DFT results

acac-release step BH2OC(CH3)(CHC(CH3)(O))* ⟶ acac* + BH2* at the Mo(111) surface, acac: acetylacetonate by rev-vdW-DF2 => B-O bond length in the transition state (breaking bond) 1.92 Å, imaginary frequency of the transition state (magnitude, rigid slab) 289 cm^-1, Bader charge on the adsorbate in the transition state (net) -1.82 e, ΔZPE‡ (forward) 0.02 eV
C5H9NO4 molecule in water, singlet, protonated at amine N and carboxyl O; ligand, in any protonation state: L-glutamate by ωB97M-V/SMD//B3LYP-D4 with no outer waters => ε_HOMO -9.943 eV, lowest virtual orbital energy ε_L (possibly a diffuse state) 0.902 eV, ΔG_solv (implicit solvent) -165.8 kJ mol⁻¹, dipole moment 13.66 D
Rh thermal ALD on Rh(111) with an (EtCp)Rh(cod)–H2O2 pulse sequence, doses: 10 Pa for 2 s then 100 Pa for 10 s, with 5 s purges, cod: 1,5-cyclooctadiene by a mean-field microkinetic model on rev-vdW-DF2 (worse than guessing on published processes) (remark: this model missed its lab check; the model has no sink for the precursor's carbon, so any that stays limits growth; rests on which adsorbates are assumed to crowd each other; the precursor may go on decomposing, so the real window may end far lower; the film may be impure) => T_min of the ALD window (scan range 50–400 °C) 225 °C
clean AlN(10-10), band of the twist of NH2 bonded to Al and N (mixed with the rock of NH2 bonded to Al and N; one mode per cell) at the reacting site after the step N2H4(g) → N2H3* + H* (at two bonded surface atoms (bare Al and bare N)), 1.2 nm² cell by DFT (PBEsol) (remark: not checked against measurements; the product may have lower forms) => infrared intensity per cell for polarization perpendicular to the surface 0.1 km/mol
monoclinic gallium sesquioxide, lithium in an interstitial position, Li chemical potential of 0 eV relative to its elemental reference by r2SCAN with HSE06 band edges + a hydrogenic model with r2SCAN's band mass (remark: a lower state may be missing; not checked against measurements) => charge-state 0 formation energy (E_F at the VB maximum) 0.29 eV
single Cl-for-Al substitution in the surface plane of RhAl(110) with mixed Al/Rh termination, Cl relaxes off the site by r2SCAN+rVV10 on rescaled rev-vdW-DF2 geometries (remark: the same calculation in rev-vdW-DF2 missed its lab check on pure metals) => Cl_Al defect formation energy with chemical potentials fixed by gas-phase HCl minus ½ H2 for Cl and the elemental solid for Al 1.44 eV, segregation energy E_seg with respect to the same type of site at a depth of 4.3 Å (negative if this site is favoured) -5.20 eV
MnP-type nickel monosilicide by DFT (PBEsol) (remark: not checked against measurements) => ballistic conductance per unit area across the (111) plane 0.612 ×10¹⁵ S/m², average Sharvin conductance per unit area over all plane orientations 0.596 ×10¹⁵ S/m²
the aqueous cleavage of the Si-N bond of Si(NH2)3-NHSiH3 (a cluster model of silicon nitride) by HF, 3 further explicit waters, etchant at 1 mol/L, associative path by LC-ωPBE-D3(BJ)/SMD//B3LYP-D4 (remark: this method missed its lab check; in ωB97M-V/SMD it lies below a neighboring minimum, so is no barrier from that side) => ΔG‡(TS2, H transfer) measured from the separated reactants at 25 °C -1.2 kJ mol⁻¹, G(TS4) − G(separated reactants) for Si-N cleavage at 25 °C -4.0 kJ mol⁻¹
planar-constrained layered hexagonal phase of AlN with indium occupying entire c-axis columns at a cation fraction of 8.33%, no applied stress or strain, modeled with an Al44In4N48 cell by DFT (r2SCAN) (remark: not checked against measurements) => lattice constant a 3.324 Å, unit-cell parameter c 4.250 Å
one added water molecule (whole or as two hydroxyls) in amorphous In-Ga-Zn oxide (In:Ga:Zn = 4:1:1), at a site beside a void where it rests at charge 0 as two hydroxyls, with O bonded to In at 2.17 Å, In at 2.22 Å, In at 2.26 Å, and O bonded to In at 2.24 Å, In at 2.24 Å, Fermi level at the conduction band minimum, against water vapour by DD-PBE0 (remark: a learned potential made the glass; not checked against measurements, and a related check on crystals missed; without dispersion; one site in one model; includes a lasting rearrangement of the glass) => energy required to form the defect in charge state 0 -1.17 eV
oxygen vacancy in amorphous In–Ga–O (In:Ga = 1:2), site mean by HISS + transition-state theory with r2SCAN prefactors (remark: a learned potential made the glass; not checked against measurements; only 15 of 32 sites gave a value; in r2SCAN it would probably ionise first at most sites; a larger cell would probably lower r2SCAN's barrier at most sites) => log10 rate constant (s⁻¹) at 100 °C for the lowest-barrier vacancy migration step, q = 0 -12.3, log10 rate constant (s⁻¹) at 250 °C for the lowest-barrier vacancy migration step, q = 0 -4.9, log10 rate constant (s⁻¹) at 400 °C for the lowest-barrier vacancy migration step, q = 0 -0.8
amorphous HfO2 with 6.7 OH per nm², surface Hf atom (bonded to 6 O, and to N of the adsorbate; 1.4 Å below the adsorbate-free surface's top heavy atom) beside intact adsorbed Sn(NMe2)4, coverage 0.84 per nm² by r2SCAN ΔSCF on r2SCAN+rVV10 geometries (remark: its lab check passed, but had no case like this; one small patch, and a learned potential made the glass; its calibration, in a metal, may not carry over; at best metastable, as a reacted form is lower; a bond of the surface opens; less sure for a transition metal in a compound) => BE(Hf 4f7/2) relative to E_vac of the surface prior to adsorption (single-line experimental calibration) 21.09 eV
layer of N adatoms on the (111) surface of Ni, supercell area of 0.85 nm² by r2SCAN+rVV10//rev-vdW-DF2 (remark: not checked against measurements; its magnetic state may differ from rev-vdW-DF2's) => average formation energy per adsorbate at a coverage of 18.9 nm⁻², relative to gas-phase N2 1.28 eV
the reaction CH2CHCHCH* → CHCHCHCH* + H* on Ru(0001) by rev-vdW-DF2 => C-H bond length in the transition state (breaking bond) 1.46 Å, imaginary frequency of the transition state (magnitude, rigid slab) 765 cm^-1, Bader charge on the adsorbate in the transition state (net) -0.74 e, ΔZPE‡ (forward) -0.16 eV
CH2C(C)N on Al-terminated Al3Ta(110) by rev-vdW-DF2 => shortest C–Al bond length between adsorbate and surface 1.95 Å, shortest C–Ta bond length between adsorbate and surface 2.31 Å, shortest N–Al bond length between adsorbate and surface 1.87 Å, shortest N–Ta bond length between adsorbate and surface 2.36 Å, longest intra-adsorbate C-C bond length 1.46 Å, internal C-H bond length of the adsorbate 1.09 Å
Mo in place of one Nb atom 2.2 Å below the Nb(110) surface by r2SCAN+rVV10 on rescaled rev-vdW-DF2 geometries (remark: the same calculation in rev-vdW-DF2 missed its lab check on pure metals) => E_f(Mo_Nb) with respect to solid Mo and Nb -0.20 eV, segregation energy E_seg with respect to the same type of site at a depth of 4.6 Å (negative if this site is favoured) 0.08 eV
the gas-phase dissociation PCl2(NHMe) → PCl2 + NHMe by r2SCAN-D4//ωB97X-D3(BJ) (remark: not checked against measurements) => bond dissociation energy D_0 3.03 eV
6-atom Mo cluster on bare Si0.5Ge0.5(100), with buckled dimers (p(2×2)), lowest total energy among the structures sampled, no cluster-surface reaction by rev-vdW-DF2 (remark: the same calculation in r2SCAN+rVV10 missed its lab check; may include a change of the surface itself; an atom lies within the surface; a much lower form may have been missed; a larger cell may hold a lower, longer shape; rests on an intact structure that is metastable against reacting with the surface) => reaction energy for dissociation into adsorbed fragments of 4 and 2 atoms 1.08 eV
reaction TiCl3Br⁺(g) → TiCl2Br(g) + Cl⁺(g) by ωB97M-V//ωB97X-D3(BJ) (remark: not checked against measurements) => E_diss at 0 K 5.83 eV
amorphous indium gallium zinc oxide (In:Ga:Zn = 2:1:2 in atomic ratio) with interstitial oxygen, site whose relaxed geometry at charge 0 is a peroxide anion, neighbors Zn at 1.94 and 1.95 Å for one O, Ga at 1.90 Å and Zn at 2.10 Å for its partner, E_F at the bottom of the conduction band, ½O2 as reference by HISS (remark: a learned potential made the glass; not checked against measurements, and a related check on crystals missed; one site in one model) => energy required to form the defect in charge state 0 0.64 eV, energy required to form the defect in charge state -2 -1.61 eV
the transition state of the gas-phase protolysis SiH2Cl2 + CH3OH → SiHCl2OCH3 + H2, singlet path by ωB97X-D3(BJ) => bond-breaking Si···H distance 1.72 Å, order of the breaking silicon-hydrogen bond from Mayer analysis 0.58, bond-breaking H···O distance 1.13 Å, order of the breaking hydrogen-oxygen bond from Mayer analysis 0.51, forming Si–O bond length 1.79 Å, forming-bond Si-O Mayer BO 0.76
2H-moly disulfide in #194, strontium-on-molybdenum substitution by DD-RSH-CAM (remark: a further charge may be stable; a lower state may be missing; the carriers may be the host's own) => lowest stable charge state -2 e
gas-phase reaction Zr(iPr)(NMe2)3 → ZrH(NMe2)3 + propene by transition-state theory on ωB97M(2)//PBE0-D3(BJ) (remark: not checked against measurements) => log10 of the high-pressure-limit rate constant in s⁻¹ at 200 °C -1.7, log10 of the high-pressure-limit rate constant in s⁻¹ at 300 °C 0.8, log10 of the high-pressure-limit rate constant in s⁻¹ at 400 °C 2.6
pair of neutral Sc and As atoms in vacuum, unrestricted formalism, lowest electronic state obtained by scalar-relativistic r2SCAN => ⟨S²⟩ at 0.25 Å 0.00, ⟨S²⟩ at 0.3 Å 0.00, ⟨S²⟩ at 0.35 Å 0.00, ⟨S²⟩ at 0.4 Å 0.00, ⟨S²⟩ at 0.45 Å 2.01, ⟨S²⟩ at 0.5 Å 2.01
methylated amorphous SiO2 (a model of SiOCH), with 2.8 Si-CH3 and 1.4 OH per nm², reaction MeSO3H → O3SMe* + H* (by O-H scission, opening one of the surface's Si-O bonds; MeSO3H = methanesulfonic acid), 1.45 nm² cell, gas at 10 Pa by transition-state theory on HSE06-D3(BJ)//r2SCAN+rVV10 (remark: r2SCAN+rVV10 missed its lab check on sticking probabilities; one patch of a glass that a learned potential made; the product can fall back, so it assumes a further step that takes 1 s; the slab may have a lower form; with estimated vibrations) => log10 of the net rate per site in s⁻¹ at 150 °C, for this reaction in the absence of competing ones -18.9, log10 of the net rate per site in s⁻¹ at 250 °C, for this reaction in the absence of competing ones -18.1, log10 of the net rate per site in s⁻¹ at 350 °C, for this reaction in the absence of competing ones -17.5, log10 of the net rate per site in s⁻¹ at 450 °C, for this reaction in the absence of competing ones -17.0
single N atom inserted into amorphous Ta4N5, in one cell, at the most stable site, with nearby atoms Ta 2.11, Ta 2.15, Ta 2.17, Ta 2.19, Ta 2.32 Å away by DFT (r2SCAN) (remark: a most stable site has a host atom moved to another place, and a lower one may have been missed; a learned potential made the glass) => Bader effective charge of N -1.65 e, partial atomic volume Ω_N (rough estimate) 2.0 Å3, largest single-atom displacement in the host matrix (species: N) 2.51 Å
amorphous Si2N2O surface with 1.7 NH2/nm², 3.4 OH/nm² and 3.4 NH/nm², etch step (*NH)2(*O)Si(OH) + HF(g) → (*NH)2(*O)SiF + H2O(g) (HF replacing OH), Si site with initial bond lengths Si-O 1.62, 1.66 Å and Si-N 1.70, 1.73 Å, breaking the 1.62 Å bond, 1.18 nm² cell by HSE06-D3(BJ)//r2SCAN+rVV10 (remark: one patch of a glass that a learned potential made; one site of one small amorphous model; the surface is metastable, as it has a lower form) => computed thin-slab bandgap (before the etch step, surface states included) 5.19 eV, E_HOMO (slab, before reaction, vs. vacuum) -6.25 eV, slab conduction band minimum (CBM) including surface states, relative to vacuum, before reaction -1.06 eV
Ti(OMe)4 adsorbed on Si(100)-(2×1), with one Cl on each dimer atom, adsorbed without dissociation, 0.85/nm² by RPBE-D3//r2SCAN+rVV10 (remark: not checked against measurements; counts from the monomer, though the vapour can be largely dimers; at best metastable, as a reacted form is lower in r2SCAN+rVV10) => adsorption energy, negative when adsorption is favourable -0.46 eV
a stack of α-In2Se3 (fourfold side up), α-In2Se3 (fourfold side down) and α-In2Se3 (fourfold side down) (bottom to top) in AcBbA BaAcB AbBcA stacking, sites lettered from the bottom, anions in capitals by DFT (LDA) (remark: not checked against measurements; rough, as the gap is nearly or fully closed) => interlayer spacing between layers 1 and 2 from the bottom (nearest atomic planes) 2.959 Å, interlayer spacing between layers 2 and 3 from the bottom (nearest atomic planes) 2.853 Å
gaseous WF4⁻, doublet, anion of: tungsten tetrafluoride by ωB97X-D3(BJ) => energy of zero-point vibrations 0.191 eV, ω_min (harmonic) 125 cm^-1, highest harmonic vibrational frequency 646 cm^-1
CCHCHC* dissociation into CHCHC* and C* on Ir(111) by rev-vdW-DF2 (remark: not checked against measurements) => reaction energy at infinite separation of the adsorbed species 0.53 eV
interstitial H near the interface of amorphous HfO2 on amorphous InGa3Zn2O8, 4.9 Å into the amorphous InGa3Zn2O8 from interface 1, bonded to 1 O at charge +1, bonded to 1 Ga + 1 Zn at charge -1 by TASK (remark: one site in one model; shallow levels aren't counted; its depth differs with its charge) => thermodynamically stable charge state for all Fermi levels in the gap of amorphous InGa3Zn2O8 1 e